Calculated properties

Within HSE06, Li_Ni in Co3 Fe2 Ni1 Pt2 in C2 (1 in every 4 substituted) (remark: doubtful: it includes the strain energy of another functional's geometry) is found to have a substitution energy E_sub of -0.2 eV.
O_N in Fe7 Ga1 N2 in Fm-3m (1 in every 8 substituted) was studied in r2SCAN (remark: doubtful: it includes the strain energy of another functional's geometry), where its substitution energy E_sub equals -1.0 eV.
Within MACE-MPA-0 (machine-learned potential), Ga_Cu (site 1 of 2) in kesterite-type Cu2ZnGeTe4 (1 in every 10 substituted) is found to have a substitution energy E_sub of -0.1 eV.
Y_Zr in C4 Si1 Ta2 Zr1 in P3m1 (1 in every 4 substituted) was studied in MACE-MPA-0 (machine-learned potential), where its substitution energy E_sub equals 0.7 eV.
Within PET-OMat-S (machine-learned potential), Pd substituting for Au (next to 4 Ag, 2 Au and 6 Zn) in Au5Ag2Zn5 in C2/m (1 in 15) is found to have a substitution energy E_sub of -0.5 eV.
Cu_Ge in As2 Ge1 Te4 in R-3m (1 in every 4 substituted) was studied in r2SCAN+rVV10, where its substitution energy E_sub equals 0.3 eV.
Li substituting for Sn in Ti3Sn in Pm-3m (1 in 8) was studied in PBEsol, where its substitution energy E_sub equals 2.2 eV.
Within SevenNet-l3i5 (machine-learned potential), Bi substituting for Zr (site 2 of 3) in Zr3S2Te4 in P3m1 (1 in 12) (remark: doubtful: it includes the strain energy of another functional's geometry) is found to have a substitution energy E_sub of 2.7 eV.
Within r2SCAN+SOC, Zr substituting for Y (5-fold site) in Y4C5 in Pbam (1 in 16) (remark: doubtful: it includes the strain energy of another functional's geometry) is found to have a substitution energy E_sub of -0.5 eV.
Pd_Cu in stannite-type Cu2CdSiTe4 (1 in every 8 substituted) was studied in TM (remark: doubtful: it includes the strain energy of another functional's geometry), where its substitution energy E_sub equals 0.3 eV.
Zn_Al (site 2 of 3) in Al3 As4 Ga2 P1 in R3m (1 in every 21 substituted) was studied in PET-OMat-S (machine-learned potential), where its substitution energy E_sub equals 0.8 eV.
Within r2SCAN, Hg substituting for Zn in K2ZnGe2O6 in C2221 (1 in 4) is found to have a substitution energy E_sub of 3.1 eV.
C substituting for N (site 2 of 4) in Sc7GaN8 in C2/m (1 in 24) was studied in LDA (remark: doubtful: it includes the strain energy of another functional's geometry), where its substitution energy E_sub equals 4.7 eV.
Te substituting for Br (4-fold site) in CsLi2Br3 in P-4m2 (1 in 24) was studied in r2SCAN+rVV10, where its substitution energy E_sub equals 3.4 eV.
Within PBEsol, Ga_Cu in Cu2 O2 Sr1 in Fddd (1 in every 12 substituted) is found to have a substitution energy E_sub of 0.0 eV.
Cd substituting for Ag in AgAlTe2 in I-42d (1 in 8) was studied in r2SCAN+rVV10 (remark: doubtful: it includes the strain energy of another functional's geometry), where its substitution energy E_sub equals 1.0 eV.
Within PBEsol, Zr_Hf (site 1 of 2) in Hf2 Nb1 Si8 Ti1 in Pm (1 in every 4 substituted) is found to have a substitution energy E_sub of -0.3 eV.
Within r2SCAN, Ge substituting for P in NiAs-type AlP in P63/mmc (1 in 24) is found to have a substitution energy E_sub of 1.9 eV.
Ga_Si (site 5 of 6) in Si8 Ti3 V1 in C2 (1 in every 24 substituted) was studied in SevenNet-0 (machine-learned potential), where its substitution energy E_sub equals 0.4 eV.
Zr_Sc in Ga2 La1 Sc2 in I4/mmm (1 in every 10 substituted) was studied in HSE06, where its substitution energy E_sub equals 0.4 eV.
Within r2SCAN, F_O (4-fold site) in La3 Ni2 O6 in I4/mmm (1 in every 18 substituted) (remark: doubtful: the cells may be in different spin or electronic states, so their differences needn't come from the stated change) is found to have a substitution energy E_sub of -2.5 eV.
Within PBEsol, Br_S in Pd3 S1 in Cmcm (1 in every 8 substituted) is found to have a substitution energy E_sub of 1.8 eV.
Co_Pt in B1 Pt2 Y1 in P3212 (1 in every 18 substituted) was studied in TM (remark: doubtful: it includes the strain energy of another functional's geometry), where its substitution energy E_sub equals 1.4 eV.
Within PBEsol, In_Sc in Ga1 N5 Sc2 Y2 in R-3m (1 in every 6 substituted) is found to have a substitution energy E_sub of 4.5 eV.
Within r2SCAN, C_Ge (next to 2 Ge and 2 Si) in Ge4 Si5 Sn3 in Pm (1 in every 8 substituted) is found to have a substitution energy E_sub of 2.9 eV.
Al substituting for Cu in Sr2CuO3 in Immm (1 in 5) was studied in r2SCAN, where its substitution energy E_sub equals -3.5 eV.
Ti_In (site 2 of 2) in In3 Te4 in R-3m (1 in every 12 substituted) was studied in r2SCAN+D3(BJ), where its substitution energy E_sub equals -0.6 eV.
Within PBEsol, Ca_Na in Cl6 Cs2 Na1 Yb1 in Fm-3m (1 in every 4 substituted) (remark: doubtful) is found to have a substitution energy E_sub of -4.0 eV.
Within vdW-DF-cx, Ag_Cu (4-fold site) in Al4 Cu3 La2 Pd1 in C222 (1 in every 9 substituted) (remark: doubtful: it includes the strain energy of another functional's geometry) is found to have a substitution energy E_sub of -0.1 eV.
Within PBEsol, Co_Ni in YbNiSb half-Heusler (1 in every 8 substituted) is found to have a substitution energy E_sub of 0.8 eV.
Within TM, Ge_In in L12 Pt3In (1 in every 8 substituted) (remark: doubtful: it includes the strain energy of another functional's geometry) is found to have a substitution energy E_sub of 0.4 eV.
Within PBEsol, Ga_Ge in Cu1 Ge1 In1 O4 in Cc (1 in every 4 substituted) is found to have a substitution energy E_sub of -0.2 eV.